First-principles data

r2SCAN+rVV10 run on GaAlSb2 (P-4m2), Rh on Al's site, an ordered alloy (remark: this charge state isn't settled) finished: nearest-neighbour Rh–Sb distance, charge state 0 = 2.54 Å, off-center distance of the Rh dopant, charge state 0 = 0.24 Å, nearest-neighbour Rh–Sb distance, charge state -1 = 2.53 Å, off-center distance of the Rh dopant, charge state -1 = 0.16 Å, nearest-neighbour Rh–Sb distance, charge state -2 = 2.54 Å, off-center distance of the Rh dopant, charge state -2 = 0.15 Å